{"formula": "Ne + Si system (two neutral atoms in free space)", "case": "lowest electronic state found, relative to the separate atoms", "xc": "scalar-relativistic r²SCAN", "remark": "not checked against measurements", "energy relative to the separated atoms at R = 1.4 Å [eV]": 4.947, "energy relative to the separated atoms at R = 1.5 Å [eV]": 3.351, "energy relative to the separated atoms at R = 1.6 Å [eV]": 2.310, "energy relative to the separated atoms at R = 1.8 Å [eV]": 1.128, "energy relative to the separated atoms at R = 2 Å [eV]": 0.549, "energy relative to the separated atoms at R = 2.2 Å [eV]": 0.253}
{"formula": "Ne + Ir system (two neutral atoms in free space)", "case": "lowest electronic state found, relative to the separate atoms", "xc": "scalar-relativistic Hartree-Fock", "remark": "not checked against measurements; lacks spin-orbit coupling, which matters here", "energy relative to the separated atoms at R = 1.5 Å [eV]": 9.882, "energy relative to the separated atoms at R = 1.6 Å [eV]": 6.756, "energy relative to the separated atoms at R = 1.8 Å [eV]": 3.428, "energy relative to the separated atoms at R = 2 Å [eV]": 1.817, "energy relative to the separated atoms at R = 2.2 Å [eV]": 1.060, "energy relative to the separated atoms at R = 2.4 Å [eV]": 0.668}
{"formula": "Cr + Rb system (two neutral atoms in free space)", "case": "lowest electronic state found, relative to the separate atoms", "xc": "scalar-relativistic ωB97M-V", "remark": "not checked against measurements", "energy relative to the separated atoms at R = 2 Å [eV]": 2.494, "energy relative to the separated atoms at R = 2.2 Å [eV]": 1.036, "energy relative to the separated atoms at R = 2.4 Å [eV]": 0.204, "energy relative to the separated atoms at R = 2.6 Å [eV]": -0.307, "energy relative to the separated atoms at R = 2.8 Å [eV]": -0.617}
{"formula": "an isolated pair of neutral In and La atoms", "case": "lowest electronic state found, relative to the separate atoms", "xc": "scalar-relativistic Hartree-Fock", "remark": "not checked against measurements", "energy relative to the separated atoms at R = 0.35 Å [eV]": 9922.1, "energy relative to the separated atoms at R = 0.4 Å [eV]": 6937.2, "energy relative to the separated atoms at R = 0.45 Å [eV]": 4976.3, "energy relative to the separated atoms at R = 0.5 Å [eV]": 3662.6, "energy relative to the separated atoms at R = 0.6 Å [eV]": 2032.9, "energy relative to the separated atoms at R = 0.7 Å [eV]": 1207.8}
{"formula": "Mo + Xe system (two neutral atoms in free space)", "case": "lowest electronic state found, relative to the separate atoms", "xc": "scalar-relativistic CCSD(T)", "remark": "not checked against measurements", "energy relative to the separated atoms at R = 2.6 Å [eV]": 0.769, "energy relative to the separated atoms at R = 2.8 Å [eV]": 0.362, "energy relative to the separated atoms at R = 3 Å [eV]": 0.164, "energy relative to the separated atoms at R = 3.25 Å [eV]": 0.048, "energy relative to the separated atoms at R = 3.5 Å [eV]": -0.002}
{"formula": "an isolated pair of neutral Mg and P atoms", "case": "lowest electronic state found, relative to the separate atoms", "xc": "scalar-relativistic CCSD(T)", "remark": "not checked against measurements", "energy relative to the separated atoms at R = 1.5 Å [eV]": 9.138, "energy relative to the separated atoms at R = 1.6 Å [eV]": 6.025, "energy relative to the separated atoms at R = 1.8 Å [eV]": 2.195}
{"formula": "O + Ag system (two neutral atoms in free space)", "case": "lowest electronic state found, relative to the separate atoms", "xc": "scalar-relativistic Hartree-Fock", "remark": "not checked against measurements", "energy relative to the separated atoms at R = 0.2 Å [eV]": 7139.2, "energy relative to the separated atoms at R = 0.25 Å [eV]": 4430.6, "energy relative to the separated atoms at R = 0.3 Å [eV]": 2888.9, "energy relative to the separated atoms at R = 0.35 Å [eV]": 1978.0, "energy relative to the separated atoms at R = 0.4 Å [eV]": 1412.9, "energy relative to the separated atoms at R = 0.45 Å [eV]": 1035.4}
{"formula": "Si + Tl system (two neutral atoms in free space)", "case": "lowest electronic state found, relative to the separate atoms", "xc": "scalar-relativistic r²SCAN", "remark": "not checked against measurements", "energy relative to the separated atoms at R = 0.25 Å [eV]": 10551.5, "energy relative to the separated atoms at R = 0.3 Å [eV]": 6774.3, "energy relative to the separated atoms at R = 0.35 Å [eV]": 4572.1, "energy relative to the separated atoms at R = 0.4 Å [eV]": 3192.5, "energy relative to the separated atoms at R = 0.45 Å [eV]": 2275.9, "energy relative to the separated atoms at R = 0.5 Å [eV]": 1654.4}
{"formula": "As + Hf system (two neutral atoms in free space)", "case": "lowest electronic state found, relative to the separate atoms", "xc": "scalar-relativistic PBE0", "remark": "not checked against measurements; lacks spin-orbit coupling, which matters here", "energy relative to the separated atoms at R = 1.6 Å [eV]": 11.26, "energy relative to the separated atoms at R = 1.8 Å [eV]": 2.026, "energy relative to the separated atoms at R = 2 Å [eV]": -1.985, "energy relative to the separated atoms at R = 2.2 Å [eV]": -3.279}
{"formula": "Ni + Ga system (two neutral atoms in free space)", "case": "lowest electronic state found, relative to the separate atoms", "xc": "scalar-relativistic Hartree-Fock", "remark": "not checked against measurements", "energy relative to the separated atoms at R = 1.2 Å [eV]": 39.17, "energy relative to the separated atoms at R = 1.3 Å [eV]": 25.66, "energy relative to the separated atoms at R = 1.4 Å [eV]": 16.87, "energy relative to the separated atoms at R = 1.5 Å [eV]": 11.27, "energy relative to the separated atoms at R = 1.6 Å [eV]": 7.700, "energy relative to the separated atoms at R = 1.8 Å [eV]": 3.906}
{"formula": "Br + Sn system (two neutral atoms in free space)", "case": "lowest electronic state found, relative to the separate atoms", "xc": "scalar-relativistic Hartree-Fock", "remark": "not checked against measurements", "energy relative to the separated atoms at R = 1.3 Å [eV]": 60.35, "energy relative to the separated atoms at R = 1.4 Å [eV]": 40.58, "energy relative to the separated atoms at R = 1.5 Å [eV]": 26.92, "energy relative to the separated atoms at R = 1.6 Å [eV]": 17.39, "energy relative to the separated atoms at R = 1.8 Å [eV]": 6.163, "energy relative to the separated atoms at R = 2 Å [eV]": 0.906}
{"formula": "an isolated pair of neutral K and Ru atoms", "case": "lowest electronic state found, relative to the separate atoms", "xc": "scalar-relativistic Hartree-Fock", "remark": "not checked against measurements", "energy relative to the separated atoms at R = 0.25 Å [eV]": 8857.4, "energy relative to the separated atoms at R = 0.3 Å [eV]": 5892.8, "energy relative to the separated atoms at R = 0.35 Å [eV]": 4054.7, "energy relative to the separated atoms at R = 0.4 Å [eV]": 2813.1, "energy relative to the separated atoms at R = 0.45 Å [eV]": 2020.4, "energy relative to the separated atoms at R = 0.5 Å [eV]": 1492.1}
{"formula": "Ca + Te system (two neutral atoms in free space)", "case": "lowest electronic state found, relative to the separate atoms", "xc": "scalar-relativistic MP2", "remark": "not checked against measurements", "energy relative to the separated atoms at R = 0.6 Å [eV]": 1039.2, "energy relative to the separated atoms at R = 0.7 Å [eV]": 617.9, "energy relative to the separated atoms at R = 0.8 Å [eV]": 392.4, "energy relative to the separated atoms at R = 0.9 Å [eV]": 260.8, "energy relative to the separated atoms at R = 1 Å [eV]": 178.5, "energy relative to the separated atoms at R = 1.1 Å [eV]": 123.3}
{"formula": "Li + Co system (two neutral atoms in free space)", "case": "lowest electronic state found, relative to the separate atoms", "xc": "scalar-relativistic CCSD(T)", "remark": "not checked against measurements", "energy relative to the separated atoms at R = 0.7 Å [eV]": 60.08, "energy relative to the separated atoms at R = 0.8 Å [eV]": 35.01, "energy relative to the separated atoms at R = 0.9 Å [eV]": 20.79, "energy relative to the separated atoms at R = 1 Å [eV]": 12.90, "energy relative to the separated atoms at R = 1.1 Å [eV]": 8.086, "energy relative to the separated atoms at R = 1.3 Å [eV]": 3.431}
{"formula": "La + Pt system (two neutral atoms in free space)", "case": "lowest electronic state found, relative to the separate atoms", "xc": "scalar-relativistic Hartree-Fock", "remark": "not checked against measurements; lacks spin-orbit coupling, which matters here", "energy relative to the separated atoms at R = 2 Å [eV]": 0.421, "energy relative to the separated atoms at R = 2.2 Å [eV]": -1.353}
{"formula": "Ge + Ag system (two neutral atoms in free space)", "case": "lowest electronic state found, relative to the separate atoms", "xc": "scalar-relativistic Hartree-Fock", "remark": "not checked against measurements", "energy relative to the separated atoms at R = 0.3 Å [eV]": 9319.0, "energy relative to the separated atoms at R = 0.35 Å [eV]": 6228.1, "energy relative to the separated atoms at R = 0.4 Å [eV]": 4363.8, "energy relative to the separated atoms at R = 0.45 Å [eV]": 3142.5, "energy relative to the separated atoms at R = 0.5 Å [eV]": 2234.0, "energy relative to the separated atoms at R = 0.6 Å [eV]": 1196.1}
{"formula": "Zn + Cd system (two neutral atoms in free space)", "case": "lowest electronic state found, relative to the separate atoms", "xc": "scalar-relativistic Hartree-Fock", "remark": "not checked against measurements", "energy relative to the separated atoms at R = 0.8 Å [eV]": 407.8, "energy relative to the separated atoms at R = 0.9 Å [eV]": 259.4, "energy relative to the separated atoms at R = 1 Å [eV]": 168.3, "energy relative to the separated atoms at R = 1.1 Å [eV]": 108.3, "energy relative to the separated atoms at R = 1.2 Å [eV]": 69.15, "energy relative to the separated atoms at R = 1.3 Å [eV]": 44.77}
{"formula": "S + Ru system (two neutral atoms in free space)", "case": "lowest electronic state found, relative to the separate atoms", "xc": "scalar-relativistic PBE0", "remark": "not checked against measurements", "energy relative to the separated atoms at R = 0.25 Å [eV]": 7633.7, "energy relative to the separated atoms at R = 0.3 Å [eV]": 5035.1, "energy relative to the separated atoms at R = 0.35 Å [eV]": 3507.3, "energy relative to the separated atoms at R = 0.4 Å [eV]": 2466.0, "energy relative to the separated atoms at R = 0.45 Å [eV]": 1757.9, "energy relative to the separated atoms at R = 0.5 Å [eV]": 1288.3}
{"formula": "Cl + La system (two neutral atoms in free space)", "case": "lowest electronic state found, relative to the separate atoms", "xc": "scalar-relativistic MP2", "remark": "not checked against measurements", "energy relative to the separated atoms at R = 0.4 Å [eV]": 3047.8, "energy relative to the separated atoms at R = 0.45 Å [eV]": 2216.4, "energy relative to the separated atoms at R = 0.5 Å [eV]": 1656.6, "energy relative to the separated atoms at R = 0.6 Å [eV]": 950.6, "energy relative to the separated atoms at R = 0.7 Å [eV]": 573.7, "energy relative to the separated atoms at R = 0.8 Å [eV]": 372.1}
{"formula": "Ni + In system (two neutral atoms in free space)", "case": "lowest electronic state found, relative to the separate atoms", "xc": "scalar-relativistic ωB97M-V", "remark": "not checked against measurements", "energy relative to the separated atoms at R = 1.3 Å [eV]": 39.57, "energy relative to the separated atoms at R = 1.4 Å [eV]": 24.95, "energy relative to the separated atoms at R = 1.5 Å [eV]": 15.45, "energy relative to the separated atoms at R = 1.6 Å [eV]": 9.350, "energy relative to the separated atoms at R = 1.8 Å [eV]": 2.915, "energy relative to the separated atoms at R = 2 Å [eV]": -0.031}
{"formula": "Ne + W system (two neutral atoms in free space)", "case": "lowest electronic state found, relative to the separate atoms", "xc": "scalar-relativistic r²SCAN", "remark": "not checked against measurements; lacks spin-orbit coupling, which matters here", "energy relative to the separated atoms at R = 2.4 Å [eV]": 0.418, "energy relative to the separated atoms at R = 2.6 Å [eV]": 0.217, "energy relative to the separated atoms at R = 2.8 Å [eV]": 0.108, "energy relative to the separated atoms at R = 3 Å [eV]": 0.049}
{"formula": "Na + Rb system (two neutral atoms in free space)", "case": "lowest electronic state found, relative to the separate atoms", "xc": "scalar-relativistic CCSD(T)", "remark": "not checked against measurements", "energy relative to the separated atoms at R = 1.8 Å [eV]": 4.989, "energy relative to the separated atoms at R = 2 Å [eV]": 2.540, "energy relative to the separated atoms at R = 2.2 Å [eV]": 1.283, "energy relative to the separated atoms at R = 2.4 Å [eV]": 0.573, "energy relative to the separated atoms at R = 2.6 Å [eV]": 0.125, "energy relative to the separated atoms at R = 2.8 Å [eV]": -0.175}
{"formula": "an isolated pair of neutral N and Ru atoms", "case": "lowest electronic state found, relative to the separate atoms", "xc": "scalar-relativistic Hartree-Fock", "remark": "not checked against measurements", "energy relative to the separated atoms at R = 0.45 Å [eV]": 851.0, "energy relative to the separated atoms at R = 0.5 Å [eV]": 632.8, "energy relative to the separated atoms at R = 0.6 Å [eV]": 356.1, "energy relative to the separated atoms at R = 0.7 Å [eV]": 195.3, "energy relative to the separated atoms at R = 0.8 Å [eV]": 106.0, "energy relative to the separated atoms at R = 0.9 Å [eV]": 57.57}
{"formula": "Co + Re system (two neutral atoms in free space)", "case": "lowest electronic state found, relative to the separate atoms", "xc": "scalar-relativistic CCSD(T)", "remark": "not checked against measurements; lacks spin-orbit coupling, which matters here", "energy relative to the separated atoms at R = 1 Å [eV]": 134.8, "energy relative to the separated atoms at R = 1.1 Å [eV]": 80.03, "energy relative to the separated atoms at R = 1.2 Å [eV]": 47.09, "energy relative to the separated atoms at R = 1.3 Å [eV]": 27.42, "energy relative to the separated atoms at R = 1.4 Å [eV]": 15.88, "energy relative to the separated atoms at R = 1.5 Å [eV]": 9.310}
{"formula": "C + Ne system (two neutral atoms in free space)", "case": "lowest electronic state found, relative to the separate atoms", "xc": "scalar-relativistic r²SCAN", "remark": "not checked against measurements", "energy relative to the separated atoms at R = 0.7 Å [eV]": 53.55, "energy relative to the separated atoms at R = 0.8 Å [eV]": 30.72, "energy relative to the separated atoms at R = 0.9 Å [eV]": 18.23, "energy relative to the separated atoms at R = 1 Å [eV]": 11.24, "energy relative to the separated atoms at R = 1.1 Å [eV]": 7.217, "energy relative to the separated atoms at R = 1.2 Å [eV]": 4.796}
{"formula": "Ti + Cr system (two neutral atoms in free space)", "case": "lowest electronic state found, relative to the separate atoms", "xc": "scalar-relativistic LDA", "remark": "not checked against measurements", "energy relative to the separated atoms at R = 0.2 Å [eV]": 9918.3, "energy relative to the separated atoms at R = 0.25 Å [eV]": 6155.8, "energy relative to the separated atoms at R = 0.3 Å [eV]": 3959.2, "energy relative to the separated atoms at R = 0.35 Å [eV]": 2643.8, "energy relative to the separated atoms at R = 0.4 Å [eV]": 1839.6, "energy relative to the separated atoms at R = 0.45 Å [eV]": 1331.4}
{"formula": "an isolated pair of neutral Zr and Xe atoms", "case": "lowest electronic state found, relative to the separate atoms", "xc": "scalar-relativistic CCSD(T)", "remark": "not checked against measurements", "energy relative to the separated atoms at R = 0.8 Å [eV]": 637.9, "energy relative to the separated atoms at R = 0.9 Å [eV]": 411.7, "energy relative to the separated atoms at R = 1 Å [eV]": 277.7, "energy relative to the separated atoms at R = 1.1 Å [eV]": 191.2, "energy relative to the separated atoms at R = 1.2 Å [eV]": 132.9, "energy relative to the separated atoms at R = 1.3 Å [eV]": 93.96}
{"formula": "Si + Xe system (two neutral atoms in free space)", "case": "lowest electronic state found, relative to the separate atoms", "xc": "scalar-relativistic MP2", "remark": "not checked against measurements", "energy relative to the separated atoms at R = 0.45 Å [eV]": 1881.7, "energy relative to the separated atoms at R = 0.5 Å [eV]": 1408.5, "energy relative to the separated atoms at R = 0.6 Å [eV]": 847.0, "energy relative to the separated atoms at R = 0.7 Å [eV]": 518.7, "energy relative to the separated atoms at R = 0.8 Å [eV]": 325.3, "energy relative to the separated atoms at R = 0.9 Å [eV]": 213.7}
{"formula": "Sr + Os system (two neutral atoms in free space)", "case": "lowest electronic state found, relative to the separate atoms", "xc": "scalar-relativistic r²SCAN", "remark": "not checked against measurements; lacks spin-orbit coupling, which matters here", "energy relative to the separated atoms at R = 1.8 Å [eV]": 2.898, "energy relative to the separated atoms at R = 2 Å [eV]": -0.340, "energy relative to the separated atoms at R = 2.2 Å [eV]": -1.377}
{"formula": "Fe + In system (two neutral atoms in free space)", "case": "lowest electronic state found, relative to the separate atoms", "xc": "scalar-relativistic r²SCAN", "remark": "not checked against measurements", "energy relative to the separated atoms at R = 1.3 Å [eV]": 42.03, "energy relative to the separated atoms at R = 1.4 Å [eV]": 26.94, "energy relative to the separated atoms at R = 1.5 Å [eV]": 17.07, "energy relative to the separated atoms at R = 1.6 Å [eV]": 10.63, "energy relative to the separated atoms at R = 1.8 Å [eV]": 3.678, "energy relative to the separated atoms at R = 2 Å [eV]": 0.460}
{"formula": "He + Cr system (two neutral atoms in free space)", "case": "lowest electronic state found, relative to the separate atoms", "xc": "scalar-relativistic Hartree-Fock", "remark": "not checked against measurements", "energy relative to the separated atoms at R = 0.6 Å [eV]": 77.37, "energy relative to the separated atoms at R = 0.7 Å [eV]": 49.31, "energy relative to the separated atoms at R = 0.8 Å [eV]": 32.29, "energy relative to the separated atoms at R = 0.9 Å [eV]": 21.19, "energy relative to the separated atoms at R = 1 Å [eV]": 13.87, "energy relative to the separated atoms at R = 1.1 Å [eV]": 9.136}
{"formula": "Sr + W system (two neutral atoms in free space)", "case": "lowest electronic state found, relative to the separate atoms", "xc": "scalar-relativistic Hartree-Fock", "remark": "not checked against measurements; lacks spin-orbit coupling, which matters here", "energy relative to the separated atoms at R = 1.1 Å [eV]": 151.9, "energy relative to the separated atoms at R = 1.2 Å [eV]": 100.3, "energy relative to the separated atoms at R = 1.3 Å [eV]": 67.62, "energy relative to the separated atoms at R = 1.4 Å [eV]": 46.02, "energy relative to the separated atoms at R = 1.5 Å [eV]": 31.47, "energy relative to the separated atoms at R = 1.6 Å [eV]": 21.87}